First-principles data

ZB GaN containing 8.33% boron (cation basis), stress-free, one quasi-random Ga44B4N48 cell
functional: PBEsol
remark: not checked against measurements
energy relative to the wurtzite phase: 9.7 meV per formula unit

rock salt-type GaN:Mg,Zr (8.33% Mg, 8.33% Zr, relative to all cations), stress-free, one quasi-random Ga40Mg4Zr4N48 cell
functional: HSE06 on r2SCAN+rVV10 geometries
remark: the same calculation in r2SCAN+rVV10 missed its lab check
energy relative to the wurtzite phase: 683.5 meV per formula unit

B-substituted Al0.67Sc0.33N in the rocksalt structure (B cation-site fraction 8.33%), stress-free, one quasi-random Al28Sc16B4N48 cell
functional: HSE06 on r2SCAN+rVV10 geometries
remark: the same calculation in r2SCAN+rVV10 missed its lab check
energy relative to the wurtzite phase: 171.3 meV per formula unit

ZB Al0.67Sc0.33N containing 8.33% gadolinium (cation basis), stress-free, one quasi-random Al28Sc16Gd4N48 cell
functional: LDA
remark: not checked against measurements
energy relative to the wurtzite phase: 129.0 meV per formula unit

ZB AlN containing 8.33% gallium (cation basis), stress-free, one quasi-random Al44Ga4N48 cell
functional: r2SCAN
remark: not checked against measurements
energy relative to the wurtzite phase: 43.2 meV per formula unit

zb-GaN:Mg,Zr with Mg on 16.7% and Zr on 16.7% of cation sites, stress-free, one quasi-random Ga32Mg8Zr8N48 cell
functional: PBEsol
remark: not checked against measurements; sensitive to the k-mesh or electronic state
energy relative to the wurtzite phase: 27.0 meV per formula unit

B-substituted AlN in the rocksalt structure (B cation-site fraction 2.08%), stress-free, one quasi-random Al47BN48 cell
functional: PBEsol
remark: the same calculation in r2SCAN+rVV10 missed its lab check
energy relative to the wurtzite phase: 236.5 meV per formula unit

zinc-blende GaN co-doped with 8.33% Zn on the cation sublattice and 8.33% O on the anion sublattice, stress-free, one quasi-random Ga44Zn4N44O4 cell
functional: LDA
remark: not checked against measurements
energy relative to the wurtzite phase: 5.1 meV per formula unit

zb-AlN:Mg,Ta with Mg on 25% and Ta on 12.5% of cation sites, stress-free, one quasi-random Al30Mg12Ta6N48 cell
functional: r2SCAN+rVV10
remark: not checked against measurements
energy relative to the wurtzite phase: 91.9 meV per formula unit

zinc blende ZnO with Mg on 50% of the cation sites, stress-free, one quasi-random Zn24Mg24O48 cell
functional: PBEsol
remark: not checked against measurements
energy relative to the wurtzite phase: 23.9 meV per formula unit

zinc blende ZnO with uncompensated vacancies on 6.25% of the O sites, stress-free, Zn48O45 cell
functional: LDA
remark: not checked against measurements
energy relative to the wurtzite phase: 12.6 meV per formula unit

zb-AlN:Ca,Si with Ca on 12.5% and Si on 12.5% of cation sites, stress-free, one quasi-random Al36Ca6Si6N48 cell
functional: PBEsol
remark: not checked against measurements
energy relative to the wurtzite phase: 25.9 meV per formula unit

zb-GaN:Li,Nb with Li on 12.5% and Nb on 12.5% of cation sites, stress-free, one quasi-random Ga36Li6Nb6N48 cell
functional: PBEsol
remark: not checked against measurements
energy relative to the wurtzite phase: -45.2 meV per formula unit

rocksalt (RS) Zn0.67Mg0.33O supercell with 4.17 substitutional Na atoms per 100 cation sites and 2.08 compensating vacancies per 100 O sites, stress-free, one quasi-random Zn30Mg16Na2O47 cell
functional: LDA
remark: the same calculation in r2SCAN+rVV10 missed its lab check
energy relative to the wurtzite phase: 9.8 meV per formula unit

AlN:Mg,V (33.3 and 16.7 cat%, respectively), layered hexagonal structure with the layers fixed flat, stress-free, one quasi-random Al24Mg16V8N48 cell
functional: r2SCAN
remark: not checked against measurements
energy relative to the wurtzite phase: 44.3 meV per formula unit

Al0.67Sc0.33N:Lu (16.7 cat%), layered hexagonal structure with the layers fixed flat, stress-free, one quasi-random Al24Sc16Lu8N48 cell
functional: HSE06 on r2SCAN+rVV10 geometries
remark: not checked against measurements
energy relative to the wurtzite phase: 67.0 meV per formula unit

GaN:Zn,Nb (33.3 and 16.7 cat%, respectively), layered hexagonal structure with the layers fixed flat, stress-free, one quasi-random Ga24Zn16Nb8N48 cell
functional: PBEsol
remark: not checked against measurements
energy relative to the wurtzite phase: 195.8 meV per formula unit

rock salt-type AlN:Mg,V (16.7% Mg, 8.33% V, relative to all cations), stress-free, one quasi-random Al36Mg8V4N48 cell
functional: HSE06 on r2SCAN+rVV10 geometries
remark: the same calculation in r2SCAN+rVV10 missed its lab check
energy relative to the wurtzite phase: 211.2 meV per formula unit

rock salt-type GaN:Mg,Ti (25% Mg, 25% Ti, relative to all cations), stress-free, one quasi-random Ga24Mg12Ti12N48 cell
functional: HSE06 on r2SCAN+rVV10 geometries
remark: the same calculation in r2SCAN+rVV10 missed its lab check
energy relative to the wurtzite phase: 309.0 meV per formula unit

ZB Al0.83Sc0.17N containing 8.33% lanthanum (cation basis), stress-free, one quasi-random Al36Sc8La4N48 cell
functional: HSE06 on r2SCAN+rVV10 geometries
remark: not checked against measurements
energy relative to the wurtzite phase: 73.2 meV per formula unit

zinc blende Zn0.67Mg0.33O doped with Ti on 2.08% of cation sites, charge-compensated by cation vacancies on 2.08% of cation sites, stress-free, one quasi-random Zn30Mg16TiO48 cell
functional: LDA
remark: not checked against measurements
energy relative to the wurtzite phase: 30.1 meV per formula unit

Al0.67Sc0.33N:La (12.5 cat%), layered hexagonal structure with the layers fixed flat, stress-free, one quasi-random Al26Sc16La6N48 cell
functional: r2SCAN+rVV10
remark: not checked against measurements
energy relative to the wurtzite phase: 131.8 meV per formula unit

rock salt Al0.83Sc0.17N with compensating vacancies on 4.17% of the cation sites and compensating vacancies on 4.17% of the N sites, stress-free, one quasi-random Al38Sc8N46 cell
functional: r2SCAN
remark: the same calculation in r2SCAN+rVV10 missed its lab check
energy relative to the wurtzite phase: 152.4 meV per formula unit

Lu-substituted Al0.75Sc0.25N in the rocksalt structure (Lu cation-site fraction 4.17%), stress-free, one quasi-random Al34Sc12Lu2N48 cell
functional: PBEsol
remark: the same calculation in r2SCAN+rVV10 missed its lab check
energy relative to the wurtzite phase: 88.5 meV per formula unit